Simulation summary

formula	case	method	average C–W bond length over 3 bonds to the defect C [Å]	total spin moment m<sub>spin</sub> [Bohr magnetons]
2H-tungsten disulphide	(V<sub>S</sub> + C<sub>S</sub>) complex, 2H polytype, experimental lattice, charge -1, Cs symmetry close to C3v	DFT-r2SCAN	1.969	1